Computed values

1. Bi2 Hf6 Ni1 (P-62m, No. 189): r²SCAN+rVV10 density of states N(E) averaged over approximately E_F ± 0.2 eV 0.551 states/eV per atom
2. P2AsSe2 (C2/m): HSE06+D3(BJ) calculated band gap 0.54 eV
3. Co4Ag3 (R-3m), +0.75% uniaxial strain along [11-20]: GGA-PBEsol calculated band gap 0.00 eV
4. Mo2 Nb1 Re4 Ta1 (P-4m2, No. 115): GGA-PBEsol volume 15.4 Å³/atom
5. Al1 As1 Ga2 Sb2 (C2221, No. 20): r2SCAN meta-GGA m_e* 0.06 m_0
6. Nb1 S3 Se5 W3 (P3m1, No. 156): DFT-LDA density of states N(E) averaged over approximately E_F ± 0.4 eV 0.257 states/eV per atom
7. barium magnesium fluoride (Cmcm, No. 63), +2% axial strain in the [010] direction: r2SCAN meta-GGA (remark: doubtful: two programs disagree under PBEsol) hole effective mass (harmonic mean over directions) 4.618 m_0
8. C4H8CuN2O4 (P21/c), at 6 GPa: r²SCAN+D3(BJ) (remark: doubtful) m_e* 3.06 m_0
9. Ti2 V1 (Fd-3m, No. 227): MACE-MPA-0 (machine-learned potential) heat of formation 0.38 eV atom⁻¹
10. Ag1 Cu1 In4 Ni6 (I4/mmm, No. 139): HSEsol volume 13.8 Å³/atom
11. Lu2ScAlO6 (C2/m), +3% uniaxial strain along [010]: GGA-PBEsol volume 11.2 Å³/atom
12. Ga2 Ge2 Te5 (P-3m1, No. 164), (0001)-plane biaxial strain: +0.5%: optB88-vdW density of states N(E) averaged over approximately E_F ± 0.2 eV 0.340 states/eV per atom